DFT results

In5Ga3As8 (Pmm2), Pmm2 order with 54% unlike pairs | r²SCAN | ΔE_f -0.39 eV per atom
RbCuC2 (P4/mmm) | HSE06 | ΔE_f 0.24 eV per atom
orthorhombic TiMo2VTe8 (Pmm2) | BEEF-vdW (remark: doubtful: it includes the strain energy of another functional's geometry) | ΔE_f -0.29 eV per atom
monoclinic Mg2CrTaN4 (P2/m) | SevenNet-0 (machine-learned potential) | ΔE_f -0.92 eV per atom
ScTiN2 (P4/mmm) | WC (remark: doubtful: it includes the strain energy of another functional's geometry) | ΔE_f -2.21 eV per atom
cubic LaSn2TaO6 (Fm-3m) | SevenNet-0 (machine-learned potential) | ΔE_f -2.09 eV per atom
CrNi2Sn (Pm-3m) | r²SCAN (remark: not the ground state; doubtful: it includes the strain energy of another functional's geometry) | ΔE_f 0.07 eV per atom
triclinic InPS3Se (P1) | r²SCAN | ΔE_f -0.47 eV per atom
Sc4IrCo (P4/mmm) | LDA (remark: doubtful: it includes the strain energy of another functional's geometry) | ΔE_f -0.46 eV per atom
TaMn4Mo5 (P4/mmm) | r²SCAN (remark: doubtful) | ΔE_f 0.16 eV per atom
Cu2GeSSe2 (Cmc21) | HSE06 | ΔE_f -0.36 eV per atom
tetragonal Co2AgNi (P4/mmm) | SOGGA11 | ΔE_f 0.28 eV per atom